DFT-LDA run on NaAlP₂Se₆ [C2], isolated sheet, 1 layer finished: electron affinity χ = 4.13 eV
GGA-PBEsol run on Heusler ScPd₂Sn [Fm3̄m], (110) facet, 11.5 Å film finished: calculated band gap Eg = 0.00 eV [experimental value: bulk ScPd2Sn (BiF3 type, Fm-3m): band gap 0 eV (a metal, no gap)]
r²SCAN run on CsVS₂ [C2/c] finished: net spin moment = 0.00 μ_B/atom
rev-vdW-DF2 run on tungstenite (WS₂) [P6₃/mmc], Au at the W position (Au_W), 1 in 8 (remark: doubtful) finished: substitution energy E_sub = 6.32 eV
HISS run on A-type Y₂O₃ [P3̄m1], (101̄1) facet, 22.1 Å film finished: ionization potential = 2.83 eV
r2SCAN+rVV10 run on BaCu₂O₂ [I4₁/amd] (remark: doubtful: it includes the strain energy of another functional's geometry) finished: enthalpy of formation = -1.55 eV atom⁻¹
HSE run on half-Heusler TiIrAs [F-43m], (110) surface, 8.3 Å film finished: calculated Eg (direct) = 0.507 eV
GGA-PBEsol run on BiSF [P6₃mc], (112̄0) facet, 4.0 Å film finished: electron affinity χ = 3.60 eV